DFT results

crystal	symmetry	theory	ΔEf [eV atom⁻¹]
In2O5Sn	Cmcm	r²SCAN	-1.8
MoTe4V	Cm	r²SCAN+rVV10	-0.3